Simulation summary

1. α-quartz SiO2(0001) with initially 9.7 Q2 silanols (OH groups) per nm², after 4.2 HCl per nm² have adsorbed, 1.44 nm² cell: HSE06//r²SCAN+rVV10 HOMO level of the slab relative to vacuum -8.96 eV, LUMO level of the slab relative to vacuum -2.38 eV
2. Cl-terminated Si(100)-(2×1) (one Cl per dimer atom), etch step Cl2(g) → Cl (on a further Si) + Cl (on a further Si), with the surface's Si-Si parted (the first reaction of Cl2 near the C-Si back bond of (*Si)2CCl2; once the site has reacted with 1 Cl2; C in place of the reacting Si atom), 1.18 nm² cell: r²SCAN+rVV10 (remark: includes the strain of a crowded layer; its k-points omit Γ, so the gap may be too wide) E_HOMO − E_vac of the slab before reaction -6.20 eV, lowest unoccupied orbital energy of the initial slab on the absolute vacuum scale -4.69 eV